Computed values

| Formula | Space group | experiment | Functional | Result |
|---|---|---|---|---|
| AgRhF6 | P-1 | - | DFT-r2SCAN | atomic volume 13.5 Å^3/atom |
| Y2Co3Zn14 | R-3m | - | DFT-r2SCAN | largest site-resolved magnetic moment 1.52 Bohr magnetons; magnetic polarization J 0.00 T; magnitude of the spin polarization at the Fermi level 0.0 %; energy by which FM order is favored over the best competing order -20 meV per magnetic atom |
| Be2NbN3 | P6_122 | - | DFT-r2SCAN | atomic volume 9.6 Å^3/atom |
| germanium ditelluride | I-42d | - | r2SCAN+rVV10 | incompressibility 16 GPa |
| Li7AsTe2 | P6_3/mmc | - | r2SCAN+rVV10 | atomic volume 19.9 Å^3/atom |
| PbLa2CoO6 | P21/c | - | DFT-r2SCAN | atomic volume 13.7 Å^3/atom |
| Ba3P14 | C2 | - | r2SCAN+rVV10 | calculated min. direct gap 1.32 eV |
| Cs2YInCl6 | Fm-3m | - | DFT-r2SCAN | formation enthalpy -2.20 eV per atom |
| Tl2HgSnTe4 | I-42m | - | DFT-PBEsol | formation enthalpy -0.20 eV per atom |
| Li4FeCl6F | F-43m | - | r2SCAN+U | largest site-resolved magnetic moment 4.09 Bohr magnetons; magnetic polarization J 0.00 T; energy by which FM order is favored over the best competing order -8 meV per magnetic atom |
| NbOCl3 | P-421m | - | DFT-HSE06 | calculated min. direct gap 4.14 eV |
| TlAuF4 | I4/mcm | - | DFT-HSE06 | atomic volume 20.0 Å^3/atom |
| SrPtSi2As | I4mm | - | DFT-r2SCAN | mass per unit volume 7.04 g/cm3; E_coh 4.66 eV per atom; total DOS at the Fermi energy 0.20 per eV per atom |
| nickel(III) oxyhydroxide | Pmn2_1 | NiO(OH) (β): density = 4.6 g/cm³ | r2SCAN+rVV10 | mass per unit volume 5.30 g/cm3; decomposition energy (negative if stable) -17 meV per atom; E_coh 4.36 eV per atom; total DOS at the Fermi energy 0.19 per eV per atom |
| RbKLiAlF6 | F-43m | - | DFT-HSE06 | calculated electronic band gap 10.06 eV |
| sulfamide (O2N2H4S) | Fdd2 | formation enthalpy = -129.3 kcal/mol (298 K) | DFT-PBE | formation enthalpy -0.51 eV per atom |